Computed values

Crystal, Symmetry, System, Method, Remark, Result
Mo1 Si1 Ti1, Pnma, -, r2SCAN, -, density of states within about 0.4 eV of the Fermi level 0.480 states/eV per atom
Hf3VS2Se6, Cm, "sheet, 2 layers", HISS, -, magnetic moment 0.10 μB per atom
W2Al5, P4/mbm, "(100) surface, 18.2 Å film", WC, doubtful: it includes the strain energy of another functional's geometry, surface energy 2.21 J/m²
Co3 Ru2, C2/m, "(1 0 0) facet, 3.6 Å thick film", LDA, -, density of states within about 0.2 eV of the Fermi level 1.928 states/eV per atom; spin polarisation near the Fermi level -25.84 %; largest spin moment on one atom 1.751 μB
Pb1 S1 Se1 Sn1, Pm, -, HSE06, -, calculated smallest direct gap 1.464 eV
Ag8 Ge1, I4/mmm, "(1 0 0) facet, 17.2 Å thick film", HSE06, -, calculated band gap 0.00 eV
Ca1 Fe2 P1 Si1, I4mm, -, MS1, -, density of states within about 0.4 eV of the Fermi level 0.710 states/eV per atom
PtSeS, P3m1, -, N12-SX, -, calculated band gap 0.80 eV
Co4Pd3Ni3, P3m1, "Cu substituting for Ni (next to 9 Ni and 3 Pd), 11.1% Cu", PBEsol, -, density of states within about 0.4 eV of the Fermi level 1.123 states/eV per atom; spin polarisation near the Fermi level -62.32 %; net spin moment of the cell 29.27 μB; largest spin moment on one atom 1.901 μB
O5 Sc4, I4/m, -, HSE06, -, density of states within about 0.4 eV of the Fermi level 0.248 states/eV per atom
Cr1 Mn1 Ti2 Zr2, Cmcm, -, TM, doubtful: it includes the strain energy of another functional's geometry, formation energy -0.01 eV per atom
Co1 Rh4, C2/m, "(0 0 1) facet, 11.2 Å thick film", SOGGA, -, calculated band gap 0.00 eV
Rh1 Sb1 Th1, F-43m, "(1 1 0) facet, 9.4 Å thick film", HSE06, -, electron affinity 3.03 eV
ordered Hf0.75Ti0.25As, P3m1, "(11-20) facet, 7.4 Å thick film", r2SCAN, -, work function 4.20 eV
F6 K2 Li1 Rh1, Fm-3m, -, PBEsol, -, shear modulus (Hill average) 25.69 GPa; Young's modulus (Hill average) 66.41 GPa; elastic constant C11 82.05 GPa; elastic constant C12 38.95 GPa; elastic constant C44 28.90 GPa; Poisson's ratio (Hill average) 0.292
As4 Ca1 Y2 Zr1, P2/m, "neutral vacancy on the Ca sublattice, vs. pure elements, 32 atoms/cell", r2SCAN, -, formation energy 5.12 eV